First-principles data

When an isolated pair of neutral Os and Ir atoms (lowest electronic state found, relative to the separate atoms) is calculated with scalar-relativistic ωB97M-V (remark: not checked against measurements), the V(r = 1 Å) is 300.1 eV.
When a neutral Hf atom interacting with a neutral Tl atom in vacuum (lowest state found, E(AB) − E(A) − E(B)) is calculated with scalar-relativistic ωB97M-V (remark: not checked against measurements), the V(r = 0.45 Å) is 7705.6 eV, the V(r = 0.5 Å) is 5402.4 eV, the V(r = 0.6 Å) is 2756.0 eV, the V(r = 0.7 Å) is 1522.6 eV, the V(r = 0.8 Å) is 880.2 eV and the V(r = 0.9 Å) is 527.2 eV.
When a neutral Tc atom interacting with a neutral Re atom in vacuum (lowest state found, E(AB) − E(A) − E(B)) is calculated with scalar-relativistic MP2 (remark: not checked against measurements; lacks spin-orbit coupling, which matters here), the V(r = 1.3 Å) is 44.39 eV and the V(r = 1.4 Å) is 23.04 eV.
When a neutral Lu atom interacting with a neutral Re atom in vacuum (lowest state found, E(AB) − E(A) − E(B)) is calculated with scalar-relativistic PBE0 (remark: not checked against measurements; lacks spin-orbit coupling, which matters here), the V(r = 1.1 Å) is 153.3 eV, the V(r = 1.2 Å) is 92.47 eV, the V(r = 1.3 Å) is 55.62 eV, the V(r = 1.4 Å) is 33.03 eV, the V(r = 1.5 Å) is 19.25 eV and the V(r = 1.6 Å) is 11.05 eV.
When a neutral Os atom interacting with a neutral Hg atom in vacuum (lowest state found, E(AB) − E(A) − E(B)) is calculated with scalar-relativistic MP2 (remark: not checked against measurements; lacks spin-orbit coupling, which matters here; less sure, as one determinant describes the pair poorly), the V(r = 2 Å) is 4.554 eV, the V(r = 2.4 Å) is 0.393 eV and the V(r = 2.6 Å) is 0.031 eV.
When a neutral Ta atom interacting with a neutral Hg atom in vacuum (lowest state found, E(AB) − E(A) − E(B)) is calculated with scalar-relativistic r2SCAN (remark: not checked against measurements; lacks spin-orbit coupling, which matters here), the V(r = 1.2 Å) is 129.1 eV, the V(r = 1.3 Å) is 84.01 eV, the V(r = 1.4 Å) is 55.30 eV, the V(r = 1.5 Å) is 36.67 eV, the V(r = 1.6 Å) is 24.36 eV and the V(r = 1.8 Å) is 10.58 eV.
We ran scalar-relativistic r2SCAN on a neutral Ta atom interacting with a neutral Pb atom in vacuum (lowest state found, E(AB) − E(A) − E(B)) (remark: not checked against measurements) and found that its V(r = 0.45 Å) is 7882.0 eV, its V(r = 0.5 Å) is 5494.9 eV, its V(r = 0.6 Å) is 2824.4 eV, its V(r = 0.7 Å) is 1569.2 eV, its V(r = 0.8 Å) is 912.0 eV and its V(r = 0.9 Å) is 549.8 eV.
When the isolated neutral Lu–Lu diatomic system (lowest state found, E(AB) − E(A) − E(B)) is calculated with scalar-relativistic PBE0 (remark: not checked against measurements), the V(r = 0.4 Å) is 9603.4 eV, the V(r = 0.45 Å) is 6631.4 eV, the V(r = 0.5 Å) is 4705.6 eV, the V(r = 0.6 Å) is 2416.2 eV, the V(r = 0.7 Å) is 1298.0 eV and the V(r = 0.8 Å) is 731.2 eV.
We ran scalar-relativistic Hartree-Fock on a neutral Os atom interacting with a neutral Tl atom in vacuum (lowest state found, E(AB) − E(A) − E(B)) (remark: not checked against measurements; lacks spin-orbit coupling, which matters here) and found that its V(r = 2 Å) is 6.126 eV, its V(r = 2.2 Å) is 2.248 eV and its V(r = 2.4 Å) is 0.529 eV.